First-principles data

| Crystal | Case | Theory | Remark | Initial-state In 1s core-level binding energy shift relative to the In average in the defect-free film [eV] | Initial-state contribution to the In 1s binding energy shift, referenced to the same atom with no defect present [eV] |
|---|---|---|---|---|---|
| amorphous In-Ga-O with In:Ga = 3:1 | In atom (bonded to 5 O; 3.99 Å from the defect) at an O vacancy (charge +2; the missing O was bonded to 3 In; nearest metals In at 2.5 Å, In at 2.6 Å, In at 2.9 Å, Ga at 3.1 Å and In at 3.2 Å) | r²SCAN | not checked against measurements; a learned potential made the glass; includes a lasting rearrangement of the glass; without the cell's charged background, about 0.2 eV higher per unit of positive charge; with the core hole its sign may differ | 0.21 | 0.01 |